Computed values

## Ga₂O₃ with an amorphous structure, O atom (bonded to 3 Ga; 3.98 Å from the defect) at an O vacancy holding one H (charge -1; as H on metal; the missing O was bonded to 3 Ga; nearest metals Ga at 1.7 Å, Ga at 1.9 Å, Ga at 2.2 Å, Ga at 2.7 Å and Ga at 3.2 Å)
HSE06 on r2SCAN geometries results
remark: such values missed their lab check; a learned potential made the glass; metals trap two of the electrons, and in HSE06 such forms are almost never as stable as charge +1
C_Q(¹⁷O): 4.58 MHz

## gallium zinc oxide (amorphous, 1 Ga per 2 Zn), O atom (bonded to 2 Ga and 2 Zn at 1.85 to 2.08 Å), no defects, quench #1
r2SCAN results
remark: such values missed their lab check; a learned potential made the glass
C_Q(¹⁷O): -3.94 MHz
asymmetry parameter η of the electric field gradient tensor: 0.60